Computed values

Within r2SCAN+rVV10, a rearranged form of amorphous HfO2 with F, after adsorbing 6.7 HF per nm² (1.20 nm² cell) (remark: a rebuilt layer, which a real surface needn't reach; one patch of a glass that a learned potential made) is found to have an E_vac(modified) − E_vac(unmodified), each relative to the potential deep in the slab of -0.57 eV.

Within r2SCAN+rVV10, the previously bare (111) facet of bixbyite-phase In2O3 on which O atoms at an areal density of 3.4 nm⁻² have each been replaced with 2 Cl (1.78 nm² supercell) (remark: a rebuilt layer, which a real surface needn't reach) is found to have an E_vac(modified) − E_vac(unmodified), each relative to the potential deep in the slab of 0.73 eV.

Within r2SCAN+rVV10, HF/GaAs(110) (0.7 molecules nm⁻² adsorbed on the clean surface) (1.35 nm² supercell) (remark: this method missed its lab check on level shifts) is found to have an E_vac(modified) − E_vac(unmodified), each relative to the potential deep in the slab of 0.21 eV.

the otherwise clean (10-10) surface of β-Si3N4 at an adsorbed HF coverage of 2.3 nm⁻² (1.32 nm² supercell) was studied in RPBE//r2SCAN+rVV10 (remark: a rebuilt layer, which a real surface needn't reach), where its E_vac(modified) − E_vac(unmodified), each relative to the potential deep in the slab equals -0.25 eV.

Within RPBE//r2SCAN+rVV10, the hydroxylated (0001) surface of α-quartz SiO2, initially with 9.7 geminal silanol groups nm⁻², after adsorbing 5.6 HF nm⁻² (1.44 nm² supercell) is found to have an E_vac(modified) − E_vac(unmodified), each relative to the potential deep in the slab of -0.09 eV.

the originally bare (10-10) face of wurtzite-type ZnO after uptake of 8.9 HCl molecules per square nanometer (1.34 nm² supercell) was studied in rev-vdW-DF2//r2SCAN+rVV10 (remark: a rebuilt layer, which a real surface needn't reach), where its E_vac(modified) − E_vac(unmodified), each relative to the potential deep in the slab equals 1.28 eV.

4H-SiC(0001), with one H on each top Si atom, after replacing 6.1 H per nm² by F (0.98 nm² supercell) was studied in HSE06//r2SCAN+rVV10 (remark: on the hexagonally stacked one of this polytype's two terraces; r2SCAN+rVV10 missed its lab check on level shifts), where its E_vac(modified) − E_vac(unmodified), each relative to the potential deep in the slab equals 1.23 eV.

hydroxylated β-Ga2O3(010) (starting terminal/bridging OH = 5.8/5.8 nm⁻²) with F substituting for OH at a coverage of 11.6 F nm⁻² (1.37 nm² supercell) was studied in HSE06//r2SCAN+rVV10 (remark: a rebuilt layer, which a real surface needn't reach), where its E_vac(modified) − E_vac(unmodified), each relative to the potential deep in the slab equals 2.82 eV.

initially bare monoclinic ZrO2(-111), after replacing 5.3 O per nm² by S (1.33 nm² cell) was studied in rev-vdW-DF2//r2SCAN+rVV10, where its E_vac(modified) − E_vac(unmodified), each relative to the potential deep in the slab equals 1.23 eV.

Within HSE06//r2SCAN+rVV10, Si(111), each top Si atom capped by one H, after adsorption of 0.9 HCl nm⁻² (1.15 nm² supercell) (remark: a rebuilt layer, which a real surface needn't reach; r2SCAN+rVV10 missed its lab check on level shifts) is found to have an E_vac(modified) − E_vac(unmodified), each relative to the potential deep in the slab of 0.34 eV.

Within RPBE//r2SCAN+rVV10, a rearranged hexagonal La2O3(0001) surface, hydroxylated with OH groups, with 10.0 F/nm² substituted one-for-one for OH (1.20 nm² supercell) (remark: a rebuilt layer, which a real surface needn't reach) is found to have an E_vac(modified) − E_vac(unmodified), each relative to the potential deep in the slab of 1.38 eV.

Within HSE06//r2SCAN+rVV10, initially bare Ge(100), with buckled dimers (p(2×2)), after adsorbing 4.7 F per nm² (1.28 nm² cell) (remark: r2SCAN+rVV10 missed its lab check on level shifts) is found to have an E_vac(modified) − E_vac(unmodified), each relative to the potential deep in the slab of 1.82 eV.

Cl-covered InP(110) at a coverage of 1.4 Cl atoms/nm², starting from the clean surface (1.47 nm² supercell) was studied in RPBE//r2SCAN+rVV10 (remark: r2SCAN+rVV10 missed its lab check on level shifts), where its E_vac(modified) − E_vac(unmodified), each relative to the potential deep in the slab equals 0.42 eV.

Within r2SCAN+rVV10, initially bare rutile TiO2(110), after adsorbing 0.9 HF per nm² (1.15 nm² cell) (remark: sensitive to the slab's thickness) is found to have an E_vac(modified) − E_vac(unmodified), each relative to the potential deep in the slab of 0.00 eV.

Within RPBE//r2SCAN+rVV10, Si0.5Ge0.5(100)-(2×1), one H per dimer atom, with 0.8 HF nm⁻² adsorbed (1.23 nm² supercell) (remark: a rebuilt layer, which a real surface needn't reach; one random arrangement of the alloy; r2SCAN+rVV10 missed its lab check on level shifts) is found to have an E_vac(modified) − E_vac(unmodified), each relative to the potential deep in the slab of 0.06 eV.

initially bare amorphous InGaZnO4, after adsorbing 3.4 H per nm² (1.16 nm² cell) was studied in rev-vdW-DF2//r2SCAN+rVV10 (remark: a rebuilt layer, which a real surface needn't reach; one patch of a glass that a learned potential made), where its E_vac(modified) − E_vac(unmodified), each relative to the potential deep in the slab equals -0.84 eV.